First-principles data

A neutral Ta-site vacancy (VTa) (site 6 of 7) in ordered Ta$_{1.75}$Nb$_{0.25}$N [P3m1] (48 atoms per supercell) was studied in DFT (PBEsol), where its D(E) averaged from about 0.4 eV below to about 0.4 eV above E$_{F}$ equals 0.408 states/eV per atom.
Ta incorporated on the Mo sublattice (TaMo) (8-fold site) in Nb$_{3}$WMo$_{4}$ intermetallic [P4/mmm] (doped with 6.25% tantalum) was studied in DFT (PBEsol), where its D(E) averaged from about 0.4 eV below to about 0.4 eV above E$_{F}$ equals 0.597 states/eV per atom.
MgNiAu6 [P4/mmm] was studied in HISS, where its D(E) averaged from about 0.4 eV below to about 0.4 eV above E$_{F}$ equals 0.262 states/eV per atom.
A neutral Ge-site vacancy (VGe) in Fe2 Ge1 La2 Si1 [P4mm] (24 atoms per supercell) was studied in SCAN, where its D(E) averaged from about 0.4 eV below to about 0.4 eV above E$_{F}$ equals 0.896 states/eV per atom.
A neutral Ga-on-Sb antisite in Ni5Ga2Sb [I4/mmm] (32-atom cell) was studied in DFT (PBEsol), where its D(E) averaged from about 0.4 eV below to about 0.4 eV above E$_{F}$ equals 0.562 states/eV per atom.
Within DFT (r2SCAN), Ni substituting for Pt in RhPtAg [P4/nmm] (25% Ni) is found to have a D(E) averaged from about 0.4 eV below to about 0.4 eV above E$_{F}$ of 0.963 states/eV per atom.
Within DFT (PBEsol), GdAgCu4 [F-43m] is found to have a D(E) averaged from about 0.4 eV below to about 0.4 eV above E$_{F}$ of 0.501 states/eV per atom, a DOS spin polarization near E$_{F}$ of -10.77 % and a max. atomic spin moment m$_{s}$ of 7.014 μB.
Mo substituting for Al in PdAl2 [Fm-3m] (1 in 32) was studied in r2SCAN+D3(BJ), where its D(E) averaged from about 0.4 eV below to about 0.4 eV above E$_{F}$ equals 0.380 states/eV per atom.
A neutral Rh-on-Pt antisite in Mg5Rh2Pt [Pbam] (32-atom cell) was studied in DFT-LDA, where its D(E) averaged from about 0.4 eV below to about 0.4 eV above E$_{F}$ equals 0.387 states/eV per atom.
TiTaC2 [P2/m] was studied in SOGGA, where its D(E) averaged from about 0.4 eV below to about 0.4 eV above E$_{F}$ equals 0.293 states/eV per atom.
Within DFT (r2SCAN), a neutral Pd-on-Bi antisite in Pd9AgBi2 [P4/mmm] (24-atom cell) is found to have a D(E) averaged from about 0.4 eV below to about 0.4 eV above E$_{F}$ of 0.819 states/eV per atom.
Ba$_{2}$PdAu$_{3}$Zn$_{4}$ intermetallic [P$\bar{4}$m2] was studied in DFT (r2SCAN), where its D(E) averaged from about 0.4 eV below to about 0.4 eV above E$_{F}$ equals 0.442 states/eV per atom.